First-principles data

crystal	symmetry	system	theory	unrelaxed formation energy E_f [eV]	change in total magnetization [μ_B]
Co3Al3Si4	Im-3m	V_Co^{0}, Co-rich limit	r2SCAN	2.63	0.0